compound	symmetry	system	method	result
cubic Co2 La1	Fd-3m	rhodium-on-cobalt substitution (Rh_Co), 25% Rh substitution	r2SCAN	density of states within about 0.4 eV of the Fermi level 0.839 states/eV per atom; spin polarisation near the Fermi level -51.46 %; net spin moment of the cell 3.11 μB; largest spin moment on one atom 1.524 μB
cubic Ca1 Pd7	Fm-3m	-	HSE06	density of states within about 0.4 eV of the Fermi level 0.836 states/eV per atom
BaAgAlGe2	I-4m2	-	PBEsol	density of states within about 0.4 eV of the Fermi level 0.355 states/eV per atom
MgRh2NiN	P4/mmm	-	PBEsol	density of states within about 0.4 eV of the Fermi level 0.730 states/eV per atom
monoclinic hafnium digermanide (HfGe2)	C2/c	-	HSE06	density of states within about 0.4 eV of the Fermi level 0.237 states/eV per atom
NbSi4C5	P3m1	neutral Si vacancy (site 4 of 4), 70-atom cell	GFN1-xTB (tight binding)	density of states within about 0.4 eV of the Fermi level 0.429 states/eV per atom
tetragonal Cu2 Ge1 Pd1 Se4	I-42m	antimony-on-selenium substitution (Sb_Se), substitution level 1/16	PBEsol	density of states within about 0.4 eV of the Fermi level 0.504 states/eV per atom
SrPd2Bi2	P-1	neutral Pd vacancy (9-fold site), 30-atom cell	r2SCAN+D3(BJ)	density of states within about 0.4 eV of the Fermi level 0.470 states/eV per atom